{"formula": "rock-salt magnesium monoxide", "case": "Zr-on-Mg substitution (ZrMg), energetically preferred configuration in each charge state", "xc": "r2SCAN", "remark": "not checked against measurements", "relaxation volume (charge state +1, electron reservoir at the VBM) [Å3]": 9.8, "relaxation volume for q = +1, EF at the CBM [Å3]": 19.6}
{"formula": "gas-phase dissociation Ru(OMe)3 → Ru(OMe)2 + OCH3", "xc": "B2GP-PLYP-D3(BJ)//ωB97X-D3(BJ)", "remark": "not checked against measurements", "bond dissociation energy (BDE) at 0 K [eV]": 2.91}
{"formula": "isolated Ag atom on defective free-standing ML 1T-HfS2 (one V_S, upper S sublayer)", "xc": "r2SCAN+rVV10", "remark": "this method missed its lab check", "binding strength at the deepest site, measured from the isolated atom (positive if bound) [eV]": 3.26, "penetration transition-state energy vs. free atom [eV]": -0.06, "energy of the Ag atom at its global minimum site, bulk Ag as reference [eV]": -0.10, "ETS for penetration vs. bulk Ag [eV]": 3.11, "ΔE_min (ref. adatom on pristine sheet) [eV]": -1.81, "energy relative to an adatom on the pristine sheet at the transition state for passing through [eV]": 1.40}
{"formula": "OH/H-terminated Ge(100)-(2×1) (one of each per dimer, all OH on the same side of the dimer row)", "case": "gain peak (mostly the symmetric C-H stretch of CH3 bonded to Si) in the infrared difference spectrum (after less before, reacting groups only, field normal to the surface, 20 cm-1 line width) of the step O-H* + SiMe3(NMe2) → O-SiMe3* + HNMe2, in-plane cell area of 1.3 nm²", "xc": "r2SCAN+rVV10", "remark": "not checked against measurements; this method's intensities are noisy on Si and Ge, and weak ones by twofold or more; the product may have lower forms", "increase in infrared intensity per cell (equivalent single line of the same height) [km/mol]": 1.0}
{"formula": "[MoO(H2O)5]2+ cation in aqueous media", "case": "distorted octahedral, S = 0", "xc": "ωB97M-V/SMD//B3LYP-D4 with no outer waters", "E(HOMO) [eV]": -8.627, "lowest unoccupied MO energy (orbital may be spatially diffuse) [eV]": 0.321, "continuum-model energy of solvation [kJ/mol]": -1026.8, "molecular dipole moment referenced to the center of mass [D]": 14.20}
{"formula": "amorphous In-Zn mixed oxide with a molar In-to-Zn ratio of 1:5", "case": "In atom (neighbours O at 2.08, 2.09, 2.09 and 2.11 Å; nearest metal Zn at 2.99 Å; 2.49 Å from the defect) at an O vacancy (charge +1; the missing O was bonded to 1 In and 4 Zn; nearest metals Zn at 2.0 Å, Zn at 2.0 Å, Zn at 2.0 Å, In at 2.5 Å and Zn at 2.7 Å)", "xc": "HSE06 on r2SCAN geometries", "remark": "not checked against measurements; a learned potential made the glass; it may ionize in a larger cell; this method's Ga and In couplings were 30 to 70% too small in two measured radicals; the isotropic part lacks core polarization; this form is never the stable one in HSE06", "isotropic part of the ¹¹⁵In hyperfine tensor [MHz]": 109, "A_min(¹¹⁵In) (hyperfine principal value of smallest magnitude) [MHz]": 102, "¹¹⁵In A-tensor principal value (middle by absolute value) [MHz]": 103, "¹¹⁵In hyperfine interaction along the principal axis of strongest coupling [MHz]": 123}
{"formula": "a-InGaZnO4 (cooling rate 270 K/ps)", "case": "O atom (bonded to 2 In and 2 Zn; to 2 In and 1 Zn without the defect; 3.08 Å from the defect) at interstitial H (charge +1; as a hydroxyl; nearest metals Zn at 2.4 Å, Zn at 2.6 Å, In at 2.7 Å, Ga at 3.0 Å and In at 3.0 Å)", "xc": "LAK on r2SCAN geometries", "remark": "such values missed their lab check; a learned potential made the glass; includes a lasting rearrangement of the glass", "C_Q (e²qQ/h) of ¹⁷O [MHz]": 3.90}
{"formula": "−3.0% biaxially strained clean GaN(10-10)", "case": "neutral Si atom on Ga's site, A = 1.24 nm² per surface cell", "xc": "r2SCAN+rVV10", "remark": "this method missed its lab check; includes a rearrangement of the surface; the reference has a trapped carrier, so it depends on that one's depth", "segregation energy from the 6th layer to the outermost layer, negative when segregation is favoured [eV]": -0.22, "energy change on moving the atom from the sixth layer to the second layer [eV]": -1.27, "E_seg (layer 6 → layer 3), negative if favorable [eV]": -0.31, "E(layer 4) − E(layer 6) [eV]": -0.36}
{"formula": "surface ring cyclo[CH(SiI3)CHCHCHCH] on Si-terminated IrSi(011) (in the setting with b < a < c)", "xc": "rev-vdW-DF2", "vibrational zero-point energy change accompanying adsorption [eV]": 0.03, "net Bader charge of the adsorbate [e]": -1.16, "adsorption-induced work function shift Δφ for a surface area of 1.57 nm² per adsorbate [eV]": -0.01, "highest harmonic vibrational frequency of the adsorbate [cm⁻¹]": 3105}
{"formula": "intermediate in the aqueous cleavage of the Si-N bond of Si(NH2)2(OH)-NHSiH3 (a cluster model of silicon nitride) by OH⁻", "case": "1 further explicit water, etchant at 1 mol/L, associative path; at this point: adduct", "xc": "B3LYP-D4/C-PCM", "distance between the central Si and the leaving N [Å]": 1.761}
{"formula": "zinc-blende BP", "sg": "F-43m", "case": "interstitial Cr, neutral", "xc": "PBEsol (partly with r2SCAN force constants) + T-matrix and Boltzmann transport", "remark": "the same calculation in r2SCAN missed its lab check; from a small supercell, whose images affect the defect strongly", "defect concentration for a 10% reduction in lattice thermal conductivity at room temperature [cm^-3]": 2.9e+18, "defect concentration for a 50% reduction in lattice thermal conductivity at room temperature [cm^-3]": 4.5e+19}
{"formula": "alpha-GeTe", "sg": "R3m", "case": "N on Te's site, in the growth that favours it most, with chemical potentials relative to the elements of -1.03 eV for N and -0.08 eV for Te", "xc": "r2SCAN+rVV10 with HSE06 band edges", "remark": "not checked against measurements", "defect formation energy ΔHD,q (q = -1, EF = EV) [eV]": 2.57, "formation energy for EF in the middle of the band gap [eV]": 2.21}
{"formula": "pair of neutral Zr and Bi atoms in vacuum", "case": "lowest-energy electronic solution found, head-on encounter, energy as ECM", "xc": "scalar-relativistic MP2", "remark": "not checked against measurements; lacks spin-orbit coupling, which matters here", "apsis of the collision at 30 eV [Å]": 1.583, "apsis of the collision at 100 eV [Å]": 1.274}
{"formula": "bare (110) face of molybdenum", "case": "MoOF4 adsorbed on a full inhibitor layer of bis(dimethylamino)dimethylsilane (bound by SiMe2(NMe2)2 → SiC6H17N2* + ½ H2; 2.0 per nm²), less one molecule per cell,, A = 1.54 nm² per cell", "xc": "r2SCAN+rVV10", "minimum O(molecule)–Mo(surface) distance [Å]": 2.05, "minimum distance between molybdenum atoms of the molecule and surface molybdenum atoms [Å]": 2.60, "Δz of the precursor's Mo from the undisturbed layer's top heavy atom, positive above it [Å]": -2.7, "net molecular charge in the adsorbed state (Bader partitioning) [e]": -2.41}
{"formula": "monoclinic ZrO2, space group P21/c, with Ba on 6.25% and W on 6.25% of cation sites", "case": "unstressed, disorder represented by a single Zr28Ba2W2O64 quasirandom cell", "xc": "r2SCAN+rVV10", "density (ρ) [g/cm3]": 6.010, "effective polar phonon frequency ω_eff [cm⁻¹]": 304}
{"formula": "hydroxylated (001)-oriented monoclinic HfO2 with 7.6 bridging OH nm⁻², plus 7.6 adsorbed HCl nm⁻²", "case": "surface area of 1.05 nm² per cell", "xc": "HSE06//r2SCAN+rVV10", "vacuum-level shift ΔE_vac from the unmodified surface, with the slab-interior potential as reference [eV]": 1.34}
{"formula": "amorphous In2O3 (a-In2O3)", "case": "O atom (bonded to 4 In at 2.23 to 2.26 Å), defect-free, melt-quenched sample 4", "xc": "HSE06 on r2SCAN geometries", "remark": "such values missed their lab check; a learned potential made the glass", "C_Q (e²qQ/h) of ¹⁷O [MHz]": -2.11}
{"formula": "pair of neutral Pd and Pb atoms in vacuum", "case": "lowest-energy electronic solution found, head-on encounter, energy as ECM", "xc": "scalar-relativistic MP2", "remark": "not checked against measurements; lacks spin-orbit coupling, which matters here", "apsis of the collision at 1 eV [Å]": 1.943, "apsis of the collision at 3 eV [Å]": 1.873, "apsis of the collision at 10 eV [Å]": 1.724, "apsis of the collision at 30 eV [Å]": 1.530, "apsis of the collision at 100 eV [Å]": 1.268}
{"formula": "C(CH3)CHC(CH3)OSiO ring adsorbed on Rh(111)", "xc": "RPBE//rev-vdW-DF2", "remark": "the same calculation in rev-vdW-DF2 missed its lab check", "energy of formation from CH4(g), H2O(g), SiH4(g) and H2(g) [eV]": 4.33}
{"formula": "corundum (aluminum(III) oxide)", "case": "interstitial W atom (W_i), charge +1, spin 1/2, about Ci symmetry, nucleus: Al with 6 O at 1.83 to 1.98 Å, 3.68 Å from the atom with the most spin, mean of 2 alike", "xc": "PBEsol on HSE06 geometries", "remark": "the sign means little, as η is near 1", "quadrupole coupling constant CQ(²⁷Al) [MHz]": -2.83}
{"formula": "bare TiC(100)", "case": "etch step ClF3(g) → ClF (on 1 Ti) + 2 F (each on 1 Ti) (ClF3 breaking its Cl-F bond), 1.21 nm² cell", "xc": "r2SCAN+rVV10", "remark": "not checked against measurements; no saddle was found", "Ea from the initial state of the path [eV]": 0.00}
{"formula": "gaseous Ru(cymene)(tmm)", "case": "cymene: p-cymene, tmm: trimethylenemethane", "xc": "ωB97X-D3(BJ)", "magnitude of the dipole moment [D]": 2.53}
{"formula": "Ag(111) with adsorbed NH3 and no other surface species or termination layer", "case": "molecular adsorption, coverage 0.87 nm⁻²", "xc": "r2SCAN+rVV10", "net Bader charge of the adsorbate [e]": 0.09, "Φ(with adsorbate) − Φ(without adsorbate) [eV]": -0.71}
{"formula": "w-aluminium nitride", "case": "In-on-Al substitution (InAl)", "xc": "DD-RSH-CAM", "remark": "a charge may not be stable", "maximum stable charge state [e]": 0.00, "lowest stable charge state [e]": -2}